{"formula": "Ba2SnGe", "sg": "Amm2", "case": "+1.5% biaxial strain in the (001) plane", "xc": "DFT (r2SCAN)", "longest distance from Ge to its first shell of neighbours [Å]": 2.846, "strain normal to the (001) plane [%]": -0.998}
{"formula": "Pt4BP", "sg": "P4/mmm", "xc": "mBEEF", "theoretical band gap [eV]": 0.00}
{"formula": "Ru2CuAl3", "sg": "No. 65", "xc": "SevenNet-l3i5 (machine-learned potential)", "lowest optical phonon at the zone centre (negative if imaginary) [cm⁻¹]": 116.9}
{"formula": "V3CrB8", "sg": "No. 191", "xc": "DFT (PBEsol)", "volume [Å³ per atom]": 7.6}
{"formula": "Ir4Sb4TeSe3", "sg": "R3", "xc": "hybrid DFT (HSE06)", "lattice constant a [Å]": 8.873, "lattice constant c [Å]": 10.74, "density [g/cm³]": 11.02, "mean distance to the nearest neighbour [Å]": 2.582, "mean distance from Ir to its 6 nearest neighbours [Å]": 2.596}
{"formula": "BaNi", "sg": "No. 194", "xc": "DFT (PBEsol)", "volume [Å³ per atom]": 25.7}
{"formula": "ordered AgInSe0.5S1.5", "sg": "No. 5", "case": "(001)-plane biaxial strain: +0.5%", "xc": "SevenNet-l3i5 (machine-learned potential)", "remark": "without LO-TO splitting", "top optical phonon [cm⁻¹]": 287}
{"formula": "KBiZr2O6", "sg": "P4mm", "xc": "DFT (r2SCAN)", "energy of formation [eV per atom]": -2.81}
{"formula": "BiAlF6", "sg": "No. 148", "xc": "SevenNet-l3i5 (machine-learned potential)", "energy of formation [eV per atom]": -3.03}
{"formula": "CaLa2InN", "sg": "No. 123", "xc": "PET-MAD-S 1.6 (machine-learned potential)", "highest zone-centre vibration of the computed cell [cm⁻¹]": 354.5}
{"formula": "CaMn2P2", "sg": "No. 11", "xc": "DFT (r2SCAN)", "remark": "doubtful", "energy of formation [eV per atom]": -0.79}
{"formula": "ScSbO4", "sg": "No. 14", "xc": "DFT (PBEsol)", "bulk modulus [GPa]": 184}